RPBE at r²SCAN's lattice gives the antimony-carbon pair (Sb_Si–C_i) in diamond cubic Si (charge -1, Cs symmetry, local vibrational mode: the 3rd highest of 3, mostly of atoms other than the defect's C) an ω_harm (64-site cell, 1 k-point) of 531 1/cm.

r²SCAN+rVV10 gives a gain peak (mostly the O-H stretch of hydrogen-bonded OH bonded to Si) in the infrared difference spectrum (after less before, reacting groups only, field normal to the surface, 20 cm-1 line width) of the step O-HfCl3* + H2O → O-HfCl2(OH)* + HCl (earlier: HfCl4 binds at O-H and loses Cl as HCl) on α-cristobalite SiO2(101) with 4.9 single silanols per nm² (1.6 nm² cell) (remark: such values missed their lab check in r2SCAN+rVV10; the product may have lower forms) a vibrational frequency in the harmonic approximation of 3408 1/cm.

PBEsol at r²SCAN's lattice predicts that the carbon-magnesium pair (C_O–Mg_Hf) in ZrHfO4 (Pc) (polar orthorhombic phase, Hf and Zr in alternate (001) planes, charge +2, at a 3-fold site of O, C1 symmetry, local vibrational mode: the 2nd highest of 3, mainly a stretch of O-C) (remark: its lab check passed, but had no case like this) has a vibrational frequency in the harmonic approximation of 1188 1/cm.

PBEsol predicts that the band of the Mo-Cl stretch of Cl bonded to Mo (one mode per cell) at the reacting site after the step MoO2Cl2 → MoO2Cl* + Cl* on clean (-111) surface of HfO2 in the monoclinic phase (slab model with a cell area of 1.3 nm²) (remark: such values missed their lab check in r2SCAN+rVV10; the product may have lower forms) has a vibrational frequency in the harmonic approximation of 411 1/cm.

PBEsol predicts that the band of the N-H stretch of NH bonded to Al and N (one mode per cell) at the reacting site after the step N2H4(g) → N2H3* + H* (at two bonded surface atoms (bare Al and bare N)) on clean AlN(10-10) (slab model with a cell area of 1.2 nm²) (remark: the product may have lower forms) has a vibrational frequency in the harmonic approximation of 3411 1/cm.

r²SCAN+rVV10 predicts that the band of the bend of OH bonded to Al (5 modes per cell) on OH-terminated α-Al2O3(1-102) with 4.1 terminal OH nm⁻² and 4.1 bridging OH nm⁻² (slab model with a cell area of 1.2 nm²) (remark: such values missed their lab check in r2SCAN+rVV10) has a mean harmonic wavenumber weighted by IR intensity of 758 1/cm and a harmonic frequency with H replaced by D of 587 1/cm.

PBEsol gives the band of the Si-H stretch of SiH2 bonded to two Ge (the lower in wavenumber of 2 such; one mode per cell) at the reacting site before the step Cl* + H* → HCl(g) (with both atoms from the first of two neighbouring top atoms that aren't dimerised (SiH-Cl and SiH-H); each site atom also has an outer H) on otherwise H-covered Ge(001)-2×1, with its top layer of Si (slab model with a cell area of 2.6 nm²) a vibrational frequency in the harmonic approximation of 2080 1/cm.

r²SCAN+rVV10 predicts that a gain peak (mostly the bend of NH bonded to two Si; the 3rd highest in wavenumber of 3 such) in the infrared difference spectrum (after less before, reacting groups only, field normal to the surface, 20 cm-1 line width) of the step N-H* + SiH2I2 → N-SiH2I* + HI on (0001) surface of β-Si3N4 bearing 6.0 NH2 and 6.0 NH per square nanometer (slab model with a cell area of 1.5 nm²) (remark: such values missed their lab check in r2SCAN+rVV10; the product may have lower forms) has a vibrational frequency in the harmonic approximation of 1177 1/cm.

r2SCAN predicts that the aluminum-boron pair (Al_Si–B_Si) in 4H-SiC (4H polytype, charge 0, Cs symmetry, local vibrational mode: the highest of 3, mostly of atoms other than the defect's B, in a phonon gap) (remark: its lab check passed, but had no case like this; the structure may be metastable in r2SCAN) has a vibrational frequency in the harmonic approximation of 711 1/cm, an ω_harm (defect B: ¹¹B → ¹⁰B) of 714 1/cm and a harmonic LVM frequency ω with ¹³C instead of ¹²C at one C neighbor 1.66 Å from the defect B atom of 703 1/cm.

ωB97X-D3(BJ) gives gaseous TaFCl2⁺ (doublet, cation of: dichlorofluorotantalum) a harmonic frequency 1 of 6 (lowest to highest) of 40 1/cm, a harmonic frequency 2 of 6 (lowest to highest) of 108 1/cm, a harmonic frequency 3 of 6 (lowest to highest) of 155 1/cm, a harmonic frequency 4 of 6 (lowest to highest) of 473 1/cm, a harmonic frequency 5 of 6 (lowest to highest) of 494 1/cm and a harmonic frequency 6 of 6 (lowest to highest) of 767 1/cm.

PBEsol at r²SCAN's lattice gives boron at the gallium position in wurtzite GaN (P6_3mc) (charge 0, C3v symmetry, local vibrational mode: the 3rd highest of 4, 2-fold degenerate, in a phonon gap) (remark: its lab check passed, but had no case like this) a vibrational frequency in the harmonic approximation of 443 1/cm.

rev-vdW-DF2 predicts that the band of the in-plane vibration of H bonded to three Ru (the higher in wavenumber of 2 such; one mode per cell) at the reacting site after the step aniline → NHPh* + H* (aniline dissociates at a bond to H) on bare Ru(0001) (1.0 nm² cell) (remark: such values missed their lab check in r2SCAN+rVV10; the product may have lower forms) has a vibrational frequency in the harmonic approximation of 786 1/cm.

ωB97X-D3(BJ) gives gaseous SnS2⁺ (doublet, cation of: tin disulfide) a harmonic frequency 1 of 4 (lowest to highest) of 88 1/cm, a harmonic frequency 2 of 4 (lowest to highest) of 95 1/cm, a harmonic frequency 3 of 4 (lowest to highest) of 384 1/cm and a harmonic frequency 4 of 4 (lowest to highest) of 554 1/cm.

ωB97X-D3(BJ) predicts that gaseous CoF2⁻ (triplet, anion of: cobalt difluoride) has a harmonic frequency 1 of 4 (lowest to highest) of 158 1/cm, a harmonic frequency 2 of 4 (lowest to highest) of 162 1/cm, a harmonic frequency 3 of 4 (lowest to highest) of 477 1/cm and a harmonic frequency 4 of 4 (lowest to highest) of 607 1/cm.

r²SCAN+rVV10 predicts that the band of the umbrella of GeH3 bonded to Si (2 modes per cell) at the reacting site after the step Ge2H6(g) → GeH3* + GeH3* (at the two atoms of one dimer (bare Si and bare Si)) on 2×1-reconstructed (001) face of Si0.25Ge0.75 otherwise covered with hydrogen (slab model with a cell area of 2.5 nm²) (remark: the product may have lower forms) has a mean harmonic wavenumber weighted by IR intensity of 771 1/cm and a harmonic frequency with H replaced by D of 553 1/cm.